Calculations on the reaction CCHCHCHCC* + O* → CCCHCHCC* + OH* on the Mo(321) surface with harmonic transition-state theory on rev-vdW-DF2 (remark: this method missed its lab check on barriers) yield a log10 of the forward rate constant in s⁻¹ (200 °C, per site at unit coverages) of -3.0, a log10 of the forward rate constant in s⁻¹ (300 °C, per site at unit coverages) of -0.1, a log10 of the forward rate constant in s⁻¹ (400 °C, per site at unit coverages) of 1.8 and a log10 of the backward rate constant in s⁻¹ (300 °C, per site at unit coverages) of 4.6.
With r²SCAN+rVV10, we obtain for rutile TiO2 with 1 Nd for Ti and 1 Ta for Ti in 8 formula units (lowest arrangement found, stress-free, space group P1, the ideal rutile cell's axes a ≤ b) (remark: not checked against measurements; functionals give different forms of the rutile cell; the cell is polar, so this may be a frozen ferroelectric's response; undoped rutile TiO2 comes out much too soft; includes local shifts around the defects) an ionic polarization from formal charges of 11.5 μC/cm².
Calculations on an O atom (bonded to 1 In and 2 Ga; 3.07 Å from the defect) (the lower in coupling of 2 such) at an O vacancy (charge 0; the missing O was bonded to 1 Ga and 2 Zn; nearest metals Ga at 1.4 Å, Zn at 1.8 Å, Ga at 2.9 Å, Zn at 3.1 Å and Ga at 3.8 Å) in low-density a-InGaZnO₄ (ρ = 5.53 g/cm³) with HSE06 on r²SCAN geometries (remark: such values missed their lab check; a learned potential made the glass) yield a quadrupole coupling C_Q of ¹⁷O of 5.21 MHz.
With r²SCAN+rVV10, we obtain for the etch step (*O)3SiF + SF4(g) → (*O)2SiF2 + *OSF3 (SF4 breaking the Si-O back bond) on α-cristobalite SiO₂(101) at a single-silanol coverage of 4.9 groups/nm² (1.63 nm² cell) a highest occupied level of the slab (before the step, relative to vacuum) of -8.21 eV, a lowest unoccupied level of the slab (before the step, relative to vacuum) of -1.53 eV and a change in the cell's outward dipole (at the transition state, from the surface before the step) of 0.08 e Å.
With r2SCAN, we obtain for an O atom (of a hydroxyl; neighbours Ga at 1.91 Å (which has 4 O), Zn at 2.08 Å (5 O), In at 2.57 Å (6 O); H at 0.997 Å; 1.0 Å from the defect) at interstitial H (charge +1; as a hydroxyl; nearest metals Ga at 2.3 Å, Ga at 2.5 Å, Zn at 2.7 Å, Ga at 3.3 Å and In at 3.3 Å) in amorphous phase of In-Ga-Zn-O with 2:1:2 cation stoichiometry (remark: not checked against measurements; a learned potential made the glass; includes a lasting rearrangement of the glass; without the cell's charged background, about 0.2 eV higher per unit of positive charge; with the core hole its sign may differ) an initial-state O 1s binding-energy shift (relative to its element's mean in the defect-free film) of 0.96 eV and an initial-state O 1s binding-energy shift (relative to the same atom without the defect) of 0.85 eV.
Calculations on an H interstitial defect near the Al₂O₃–GaN(0001) interface (4.6 Å into the amorphous Al2O3 from interface 2, the N face, (000-1), of GaN against Al2O3, bonded to 1 O at charge +1, bonded to 1 Al at charge -1) with HSE06 (remark: one site in one model; its depth differs with its charge; this method missed its lab check) yield a transition level above valence band of GaN (+1/-1) of 2.87 eV, a transition level below conduction band of GaN (+1/-1) of 0.34 eV, a transition level above valence band of amorphous Al2O3 (+1/-1) of 3.83 eV and a transition level below conduction band of amorphous Al2O3 (+1/-1) of 1.61 eV.
Calculations on Me-amd* + SiH* formation from SiHN(C(CH₃)(NCH₃))(CH₃)* on a (111)-oriented Ir surface (Me-amd: N,N'-dimethylacetamidinate) with harmonic transition-state theory on optB88-vdW//rev-vdW-DF2 (remark: the same calculation in rev-vdW-DF2 missed its lab check on barriers) yield a log10 of the forward rate constant in s⁻¹ (200 °C) of 10.9, a log10 of the forward rate constant in s⁻¹ (300 °C) of 11.3, a log10 of the forward rate constant in s⁻¹ (400 °C) of 11.6 and a log10 of the backward rate constant in s⁻¹ (300 °C, per site at unit coverages) of 8.0.
Calculations on an interstitial zirconium atom in c-Si (charge 0, spin 1, about C3v symmetry, nucleus: Zr with 10 Si at 2.48 to 2.83 Å, part of the defect and with the most spin) with HSE06 (remark: hardly checked against measurements for such a metal; the ground state is unsure; not fully relaxed; much of the isotropic part may be the PAW potential's error; the isotropic part is numerically unsure by about 3 MHz; the orbital term is left out, and may be large; the isotropic part lacks core polarization) yield an isotropic ⁹¹Zr hyperfine coupling a of 23.4 MHz.